- V_O near the SiO2/4H-SiC interface, polar (0001) and (000-1) faces, 0.9 Å inside the amorphous SiO2 layer from interface 1, which it forms with the Si face ((0001)) of 4H-SiC, at a site with 2 bonds to Si: HISS (remark: one site in one model; a metastable level in HSE06; the same calculation in HSE06 missed its lab check) ε(+2/+1) − E_VBM, 4H-SiC 1.29 eV, ε(+1/0) − E_VBM, 4H-SiC 0.06 eV